Q: What does r2SCAN give for gadolinium incorporated on the lanthanum sublattice (GdLa) in La$_2$ZnGe (space group Fm$\bar{3}$m, No. 225) (1 in 16)?
A: The ΔE$_{sub}$ is 0.19 eV.

Task: estimate the HSE06 result for a 2D slab of Sc$_2$As$_2$STe$_5$ (remark: doubtful).
Answer: VBM depth below vacuum 5.19 eV

Q: What does rVV10 give for a 2D slab of Nb$_2$WS$_6$ (space group C2/m, No. 12) (2 layers) (remark: doubtful)?
A: The mean density of states in a window of roughly ±0.2 eV centred on E$_F$ is 0.377 states/eV per atom.

Q: What does LDA give for a (11$\bar{2}$0)-oriented film of RbTeF$_6$ (about 8 Å thick (on the ordered crystal's own axes))?
A: The electron work function is 7.26 eV.

Task: estimate the LDA result for NaIn$_2$I$_3$ (001) (space group Immm, No. 71) (21.5 Å film).
Answer: VBM depth below vacuum 4.72 eV

Task: estimate the DD-r²SCANH result for a neutral antimony-on-sulfur antisite (SbS) (next to 1 H) in HSbS$_2$ (space group P$\bar{1}$, No. 2) (32-atom cell) (remark: doubtful: a missing or small moment may come from starting with too little spin, or none).
Answer: total spin magnetic moment of the cell 0.000 Bohr magnetons and largest atomic spin magnetic moment 0.000 Bohr magnetons

Q: What does PBEsol give for a (110)-oriented film of iron monosilicide (about 14 Å thick, with Mn for the outermost Fe)?
A: The net magnetization is 0.20 Bohr magnetons per atom.

Task: estimate the r2SCAN result for zinc incorporated on the gallium sublattice (ZnGa) in GaAl$_3$N$_4$ (space group Cc, No. 9) (1 in 4).
Answer: total spin magnetic moment of the cell 1 Bohr magnetons and largest atomic spin magnetic moment 0.248 Bohr magnetons